Computed values

1. vanadium disilicide (VSi2) [P6_222], P interstitial migration, kick-out path (P onto the Si site, Si ejected), highest saddle for diffusion in 3D, P bonded to 5 Si and 5 V, with off-lattice host Si: DFT-r2SCAN lowest of the three local vibrational mode energies of P (host atoms fixed) 27 meV, energy quantum of the second-highest of the three localised phosphorus vibrations with the host held fixed 39 meV, energy of the highest of the three local vibrational modes of P in a frozen host lattice 48 meV
2. dititanium nitride (Ti2N) [P4_2/mnm], P interstitial defect, most stable site, P replaces N and kicks it off its lattice site, P bonded to 6 Ti, displaced N off-lattice: DFT-r2SCAN lowest of the three local vibrational mode energies of P (host atoms fixed) 48 meV, energy quantum of the second-highest of the three localised phosphorus vibrations with the host held fixed 59 meV, energy of the highest of the three local vibrational modes of P in a frozen host lattice 61 meV